Simulation summary

Within transition-state theory on optB88-vdW//r2SCAN+rVV10 (no better than guessing on published processes), the initial uptake of tetrakis(ethylmethylamido)hafnium after the inhibitor (dimethylamino)trimethylsilane (100 Pa; a layer with a one-molecule gap in each cell wherever it stays) on bare W(110) surface versus an amorphous Si3N4 surface with 4.3 NH2 per nm² and 4.3 NH per nm² (precursor partial pressure 10 Pa) (remark: r2SCAN+rVV10 missed its lab check on sticking probabilities; first steps on ideal surfaces, not a film's selectivity; one patch of a glass that a learned potential made; the slab has a lower form; this approach missed its lab check on selectivity) is found to have a decadic logarithm of the uptake rate ratio r(W(110))/r(Si3N4) at 150 °C of 0.0, a decadic logarithm of the uptake rate ratio r(W(110))/r(Si3N4) at 250 °C of 0.3 and a decadic logarithm of the uptake rate ratio r(W(110))/r(Si3N4) at 350 °C of 1.3.